{"formula": "OH-terminated amorphous SiO2 (4.1 OH nm⁻²)", "case": "(benzene)(1,3-cyclohexadiene)ruthenium adsorbed on a full inhibitor layer of acetic acid (bound by AcOH + OH* → C2H3O2* + H2O; 3.4 per nm²), less one molecule per cell,, 1.45 nm² cell", "xc": "transition-state theory on HSE06-D3(BJ)//r2SCAN+rVV10", "remark": "not checked against measurements; one patch of a glass that a learned potential made; the slab has a lower form; with estimated vibrations", "molecular desorption activation energy from the local Arrhenius slope at 250 °C [eV]": 0.69, "lg(k_des/s⁻¹), molecular desorption, T = 150 °C": 9.7, "lg(k_des/s⁻¹), molecular desorption, T = 250 °C": 11.3, "lg(k_des/s⁻¹), molecular desorption, T = 350 °C": 12.3}